Computed values

Sc4Mg3Ru (P4/mmm) | r²SCAN | mean Bader charge (Sc) 1.06 e | mean Bader charge (Mg) -0.51 e | mean Bader charge (Ru) -2.70 e
ordered HfTe1.5Se0.5 (P-3m1) | r2SCAN+rVV10 | plasma frequency 0.79 eV | rms Fermi velocity 3.16 ×10⁵ m/s | resistivity times mean free path 272 ×10⁻¹⁶ Ω m² | lowest plasma frequency 0.36 eV | highest plasma frequency 0.94 eV | resistivity times mean free path along best axis 203 ×10⁻¹⁶ Ω m²
Ra2PuAmO6 (Fm-3m) | r²SCAN | volume 17.5 Å³ per atom
FeScO3 (Pnma) | r2SCAN+U | distance to the next valence band of its spin 0.00 eV
SrBi2HfO6 (R3) | r²SCAN | mean Bader basin volume (Bi) 19.8 Å³ | mean Bader basin volume (Sr) 16.7 Å³ | mean Bader basin volume (Hf) 10.7 Å³ | mean Bader basin volume (O) 15.1 Å³
AgPdAs2O7 (C2) | r²SCAN | gap slope with pressure 28.6 meV/GPa | computed gap slope with log volume -2.69 eV | log moment slope with log volume 1.56 | hydrostatic bulk modulus 94.1 GPa
KHg2AlS4 (I222) | r2SCAN+rVV10 | electron mass (along a) 0.20 m_e | electron mass (along b) 0.30 m_e | electron mass (along c) 0.48 m_e
Li4GaIrO6 (C2) | r2SCAN shifted to the HSE06 gap | refractive index at long wavelengths 2.95 | electronic permittivity 8.72 | birefringence at long wavelengths 1.474 | birefringence at 589 nm 2.382 | onset of direct absorption at 1 per μm 1.44 eV | computed onset above band gap 0.03 eV
Ga6Al (P4/mmm) | r²SCAN | colour CIELAB (L*) 96 | colour CIELAB (a*) 0.00 | colour CIELAB (b*) 0.00 | colour CIELAB (C*) 0.00
SrCrF5 (P212121) | r2SCAN+U | bulk over shear modulus 1.87 | longitudinal sound speed 3.96 km/s | transverse sound speed 2.22 km/s | mean sound speed 2.47 km/s | Debye temperature 310 K | minimum lattice thermal conductivity 0.83 W/(m K)
ScTiCu (P4/nmm) | r²SCAN | unscreened plasma energy of free electrons 3.78 eV | least unscreened plasma energy over polarisations 2.70 eV | lowest plasmon 13.90 eV | plasmonic quality −ε1/ε2 at 633 nm 0.22 | sunlight absorbed by an opaque piece 41 % | daylight through a 10 nm film 28 %
Fr2H2Se (C2/c) | r2SCAN+rVV10 | computed least direct gap 3.02 eV | computed band gap with spin-orbit coupling 2.71 eV | computed least direct gap with spin-orbit coupling 2.95 eV
Hf4InGe7 (I-4m2) | r²SCAN | states at Fermi level with spin-orbit coupling 0.23 per eV per atom
Sc4Cd3Al (P4/mmm) | r²SCAN | mean Bader charge (Sc) 1.41 e | mean Bader charge (Cd) -1.40 e | mean Bader charge (Al) -1.42 e
La7NiPt4 (Cm) | r²SCAN | field gradient Vzz (Ni) -3.58 ×10²¹ V/m² | field gradient's asymmetry (Ni) 0.17 | quadrupole coupling size (Ni) 14.0 MHz | highest NQR line (Ni) 7.05 MHz
LaCu2AlSi (P4/nmm) | r²SCAN | resistivity times mean free path along worst axis 17.2 ×10⁻¹⁶ Ω m²